DFT results

ordered Ga0.4Al0.6Sb in R3m, V_Sb (q = 0) center (site 1 of 5), 30-atom cell | GGA-PBE | avg. 1NN radial relaxation around the defect (+ outward, − inward): -0.173 angstrom | max. displacement of host atoms: 0.663 angstrom
ordered In0.5Al0.5Sb in I-42d, Al_Sb (q = 0) center, 32-atom cell | GGA-PBEsol | avg. 1NN radial relaxation around the defect (+ outward, − inward): -0.085 angstrom | max. displacement of host atoms: 0.170 angstrom
NaCl-type barium sulfide, V_S (q = 0) center, 32-atom cell | r²SCAN | avg. 1NN radial relaxation around the defect (+ outward, − inward): 0.077 angstrom | max. displacement of host atoms: 0.077 angstrom
ordered Si0.5Sn0.5 in P3m1, Si_Sn (q = 0) center (next to 4 Sn), 24-atom cell | DFT-LDA | avg. 1NN radial relaxation around the defect (+ outward, − inward): -0.156 angstrom | max. displacement of host atoms: 0.213 angstrom
MgTi2P2O10 in P21/c, neutral P vacancy, 30-atom cell | GGA-PBEsol | avg. 1NN radial relaxation around the defect (+ outward, − inward): 0.013 angstrom | max. displacement of host atoms: 1.101 angstrom
MoTaN2 in P-3m1, V_N (q = 0) center, 36-atom cell | GGA-PBEsol | avg. 1NN radial relaxation around the defect (+ outward, − inward): 0.016 angstrom | max. displacement of host atoms: 0.020 angstrom
magnesium silicon nitride (MgSiN2) in P3m1, V_Si (q = 0) center, 36-atom cell | GGA-PBEsol (remark: doubtful: the result may have an error that comes from the set-up or the analysis) | avg. 1NN radial relaxation around the defect (+ outward, − inward): -0.151 angstrom
ordered W0.5Mo0.5S2 in P-3m1, W_Mo (q = 0) center, 48-atom cell | PBE+D3(BJ) | avg. 1NN radial relaxation around the defect (+ outward, − inward): 0.002 angstrom | max. displacement of host atoms: 0.005 angstrom